Calculated properties

Calculations on an ordered monolayer of the carboxylic acid C11H5F17O2 (R-COOH → RCOO* + ½ H2, R = 1H,1H,2H,2H-perfluorodecyl) on pristine Mo(110) (2.38 × 10¹⁴ molecules/cm², 1 per cell) with r2SCAN+rVV10 on rev-vdW-DF2 geometries (remark: not checked against measurements) yield a work function of the uncoated surface of 4.76 eV.
Calculations on an ordered monolayer of the thiol C6H5F9S (R-SH → RS* + ½ H2, R = 1H,1H,2H,2H-perfluorohexyl) on pristine Ag(111) (2.78 × 10¹⁴ molecules/cm², 1 per cell) with rev-vdW-DF2 (remark: not checked against measurements) yield a work function of the uncoated surface of 4.77 eV.
With BEEF-vdW on rev-vdW-DF2 geometries, we obtain for an ordered monolayer of the phosphonic acid C4H11O3P (R-PO(OH)2 → RPO3* + H2, R = butyl) on bare Cu(111) (5.21 molecules per nm², 2 per cell) (remark: not checked against measurements) a work function of the uncoated surface of 4.99 eV.
With rev-vdW-DF2, we obtain for an ordered monolayer of the thiol C8H18S (R-SH → RS* + ½ H2, R = octyl) on pristine Au(111) (4.58 × 10¹⁴ molecules/cm², 1 per cell) (remark: not checked against measurements; without the herringbone reconstruction) a work function of the uncoated surface of 5.44 eV.
Calculations on an ordered monolayer of the amine C12H27N (R-NH2 → RNH2*, R = dodecyl) on pristine Ru(0001) (4.54 × 10¹⁴ molecules/cm², 2 per cell) with optB88-vdW on rev-vdW-DF2 geometries (remark: not checked against measurements; noisy by about 0.05 eV) yield a work function of the uncoated surface of 5.32 eV.
With optB88-vdW on rev-vdW-DF2 geometries, we obtain for an ordered monolayer of the thiol C12H10S (R-SH → RS* + ½ H2, R = biphenyl-4-yl) on pristine W(110) (4.72 × 10¹⁴ molecules/cm², 2 per cell) (remark: not checked against measurements; noisy by about 0.05 eV) a work function of the uncoated surface of 5.06 eV.